First-principles data

Task: estimate the HSE06 on r2SCAN geometries result for an O atom (bonded to 1 In and 2 Ga; 3.01 Å from the defect) at an O vacancy (charge +2; the missing O was bonded to 1 In and 2 Ga; nearest metals Ga at 2.1 Å, Ga at 2.2 Å, In at 2.9 Å, In at 3.3 Å and Ga at 3.4 Å) in amorphous In-Ga oxide (In:Ga = 1:2) (remark: such values missed their lab check; a learned potential made the glass).
Answer: quadrupole coupling C_Q of ¹⁷O 4.96 MHz

Q: What does LAK on r2SCAN geometries give for an O atom (bonded to 2 In, 1 Ga and 1 Zn; 2.65 Å from the defect) at an O vacancy with one H 2.5 Å away (charge -1; as H on metal; the missing O was bonded to 2 In and 2 Zn; the metals nearest to the vacant site are In at 1.7 Å, Zn at 1.8 Å, In at 2.1 Å, Zn at 2.3 Å and Ga at 3.4 Å) in low-density amorphous structure of InGaZnO$_4$ at 5.24 grams per cubic centimetre (remark: such values missed their lab check; a learned potential made the glass; it may ionize in a larger cell; metals trap two of the electrons, and in HSE06 such forms are almost never as stable as charge +1; the sign means little, as η is near 1)?
A: The quadrupole coupling C_Q of ¹⁷O is 1.88 MHz.

Task: estimate the LAK on r2SCAN geometries result for an O atom (bonded to 2 Ga and 1 Zn at 1.85 to 1.97 Å) in amorphous gallium-zinc oxide (2:1 Ga:Zn) (defect-free, quenched sample 5) (remark: such values missed their lab check; a learned potential made the glass).
Answer: quadrupole coupling C_Q of ¹⁷O 4.95 MHz

Task: estimate the LAK on r2SCAN geometries result for an O atom (bonded to 3 Ga; 2.43 Å from the defect) at an O vacancy with one H 2.1 Å away (charge -1; as H on metal; the missing O was bonded to 3 Ga; the metals nearest to the vacant site are Ga at 1.4 Å, Ga at 1.6 Å, Ga at 2.2 Å, Ga at 3.2 Å and Ga at 3.6 Å) in amorphous form of Ga$_2$O$_3$ (remark: such values missed their lab check; a learned potential made the glass; metals trap two of the electrons).
Answer: quadrupole coupling C_Q of ¹⁷O 4.66 MHz

Task: estimate the HSE06 on r2SCAN geometries result for an O atom (bonded to 4 In; 2.94 Å from the defect) at an O vacancy holding one H (charge +1; as H on metal; the missing O was bonded to 4 In; nearest metals In at 2.0 Å, In at 2.2 Å, In at 2.3 Å, In at 2.6 Å and In at 3.6 Å) in amorphous In-Ga oxide (In:Ga = 2:1) (remark: such values missed their lab check; a learned potential made the glass).
Answer: quadrupole coupling C_Q of ¹⁷O -1.91 MHz

Q: What does LAK on r2SCAN geometries give for an O atom (bonded to 2 In and 2 Zn at 1.96 to 2.35 Å) in amorphous oxide with a metal composition of In:Ga:Zn = 5:1:6 (defect-free, quenched sample 5) (remark: such values missed their lab check; a learned potential made the glass)?
A: The quadrupole coupling C_Q of ¹⁷O is 2.35 MHz.

Q: What does DFT (r2SCAN) give for an O atom (bonded to 1 Ga and 2 Zn; 3.44 Å from the defect) at an O vacancy holding two H (charge +2; as one H on metal and a hydroxyl; the missing O was bonded to 2 Ga and 1 Zn; nearest metals Zn at 1.7 Å, Ga at 1.8 Å, Ga at 3.0 Å, Ga at 3.1 Å and Ga at 3.6 Å) in amorphous Ga-Zn oxide (Ga:Zn = 1:1) (remark: such values missed their lab check; a learned potential made the glass; includes a lasting rearrangement of the glass)?
A: The quadrupole coupling C_Q of ¹⁷O is 4.12 MHz and the field-gradient asymmetry η is 0.75.

Task: estimate the LAK on r2SCAN geometries result for an O atom (bonded to 1 In and 3 Zn at 1.96 to 2.17 Å) in amorphous In-Ga-Zn oxide (In:Ga:Zn = 1:1:4) (defect-free, quenched sample 6) (remark: such values missed their lab check; a learned potential made the glass; the sign means little, as η is near 1).
Answer: quadrupole coupling C_Q of ¹⁷O -2.29 MHz

Q: What does LAK on r2SCAN geometries give for an O atom (bonded to 1 In and 2 Ga; 2.95 Å from the defect) at interstitial H (charge -1; as a hydroxyl; nearest metals Ga at 2.3 Å, In at 2.8 Å, In at 2.8 Å, In at 2.9 Å and Ga at 2.9 Å) in amorphous oxide with a metal composition of In:Ga:Zn = 2:3:1 (remark: such values missed their lab check; a learned potential made the glass; metals trap two of the electrons, and in HSE06 such forms are almost never as stable as charge +1; includes a lasting rearrangement of the glass)?
A: The quadrupole coupling C_Q of ¹⁷O is 4.68 MHz.

Task: estimate the HSE06 on r2SCAN geometries result for an O atom (bonded to 1 In and 3 Zn; 3.47 Å from the defect) at an O vacancy holding one H (charge +1; as H on metal; the missing O was bonded to 1 Ga and 3 Zn; nearest metals Zn at 1.7 Å, Zn at 2.1 Å, Ga at 2.7 Å, Zn at 2.7 Å and Ga at 3.5 Å) in amorphous oxide with a metal composition of In:Ga:Zn = 1:3:6 (remark: such values missed their lab check; a learned potential made the glass).
Answer: quadrupole coupling C_Q of ¹⁷O -0.98 MHz

Q: What does DFT (r2SCAN) give for an O atom (bonded to 3 In and 1 Ga; 3.41 Å from the defect) at an O vacancy (charge +2; the missing O was bonded to 1 In and 2 Zn; nearest metals Zn at 2.0 Å, In at 2.0 Å, Zn at 2.1 Å, Ga at 3.5 Å and In at 3.7 Å) in amorphous oxide with a metal composition of In:Ga:Zn = 1:2:1 (remark: such values missed their lab check; a learned potential made the glass; includes a lasting rearrangement of the glass; the sign means little, as η is near 1)?
A: The quadrupole coupling C_Q of ¹⁷O is 2.20 MHz and the field-gradient asymmetry η is 1.

Q: What does DFT (r2SCAN) give for an O atom (bonded to 3 In and 1 Zn; 3.31 Å from the defect) at an O vacancy with one H 2.5 Å away (charge -1; as H on metal; the missing O was bonded to 1 In and 3 Zn; the metals nearest to the vacant site are Zn at 1.5 Å, Zn at 1.7 Å, In at 2.1 Å, Zn at 2.1 Å and Zn at 3.1 Å) in amorphous indium-zinc oxide (1:3 In:Zn) (remark: such values missed their lab check; a learned potential made the glass; it may ionize in a larger cell; metals trap two of the electrons, and in HSE06 such forms are almost never as stable as charge +1)?
A: The quadrupole coupling C_Q of ¹⁷O is -1.57 MHz and the field-gradient asymmetry η is 0.54.

Task: estimate the HSE06 on r2SCAN geometries result for an O atom (bonded to 1 In and 3 Zn; 3.09 Å from the defect) at an O vacancy (charge 0; the missing O was bonded to 1 In and 2 Zn; nearest metals Zn at 1.7 Å, In at 1.8 Å, Zn at 2.4 Å, In at 3.5 Å and In at 3.5 Å) in amorphous In-Zn oxide (In:Zn = 2:1) (remark: such values missed their lab check; a learned potential made the glass; includes a lasting rearrangement of the glass).
Answer: quadrupole coupling C_Q of ¹⁷O 1.80 MHz

Q: What does DFT (r2SCAN) give for an O atom (bonded to 2 Ga and 1 Zn; 3.18 Å from the defect) at interstitial H (charge -1; as a hydroxyl; nearest metals Ga at 2.4 Å, Zn at 2.6 Å, Zn at 2.7 Å, Zn at 2.8 Å and Zn at 2.8 Å) in amorphous gallium-zinc oxide (1:5 Ga:Zn) (remark: such values missed their lab check; a learned potential made the glass; metals trap two of the electrons, and in HSE06 such forms are almost never as stable as charge +1; includes a lasting rearrangement of the glass)?
A: The quadrupole coupling C_Q of ¹⁷O is 4.51 MHz and the field-gradient asymmetry η is 0.42.

Q: What does LAK on r2SCAN geometries give for an O atom (bonded to 1 In and 2 Ga at 1.86 to 2.11 Å) in amorphous In-Ga oxide (In:Ga = 1:1) (defect-free, quenched sample 6) (remark: such values missed their lab check; a learned potential made the glass)?
A: The quadrupole coupling C_Q of ¹⁷O is 2.45 MHz.

Q: What does DFT (r2SCAN) give for an O atom (bonded to 1 In and 2 Ga; 3.44 Å from the defect) at interstitial H (charge +1; as a hydroxyl; nearest metals In at 2.5 Å, Ga at 2.6 Å, Zn at 2.6 Å, In at 2.6 Å and In at 2.7 Å) in amorphous oxide with a metal composition of In:Ga:Zn = 3:1:1 (remark: such values missed their lab check; a learned potential made the glass)?
A: The quadrupole coupling C_Q of ¹⁷O is 5.31 MHz and the field-gradient asymmetry η is 0.33.